Simulation summary

Q: What does DFT-PBEsol give for HfLa2O7Zr (space group Cm, no. 8) (at 15 GPa)?
A: The minimum optical phonon frequency ω_min at the Γ point (imaginary modes negative) is 105.6 cm^-1, the mean high-frequency relative permittivity is 5.355 and the orientationally averaged refractive index in the long-wavelength limit is 2.314.

Q: What does DFT-PBEsol give for CdZnSnSe4 (space group I-4) (+1% biaxial strain in the (001) plane) (remark: doubtful)?
A: The static dielectric constant ε0 is 12.1.

Q: What does TPSS give for cubic perovskite BaMoO3 (space group Pm-3m) (+1.2% biaxial strain in the (001) plane)?
A: The volume is 13.5 Å3/atom.

Task: estimate the DFT-r2SCAN result for Ca2LaO6Ta (space group C2/m, no. 12) (+3.38% shear strain between [100] and [010]).
Answer: minimum optical phonon frequency ω_min at the Γ point (imaginary modes negative) -33.54 cm^-1, mean high-frequency relative permittivity 4.117 and orientationally averaged refractive index in the long-wavelength limit 2.029

Task: estimate the DFT-PBEsol result for BaHSI (space group P63mc).
Answer: bulk modulus 19 GPa

Q: What does Hartree-Fock give for In4Ga3Sb3As4 (space group R3m)?
A: The volume is 29.7 Å3/atom.

Q: What does DFT-HSE06 give for CdMg2S2Te3Zn2 (space group Cm, no. 8)?
A: The computed band-gap energy is 1.89 eV.

Q: What does PET-OMat-S (machine-learned potential) give for Mn2FeSn (space group F-43m)?
A: The Hill-averaged shear modulus GH is 54.08 GPa, the VRH Young's modulus is 140.2 GPa, the elastic tensor component C11 is 148.2 GPa, the elastic tensor component C12 is 97.74 GPa, the elastic tensor component C44 is 89.58 GPa and the Poisson's ratio from the Hill-averaged bulk and shear moduli is 0.296.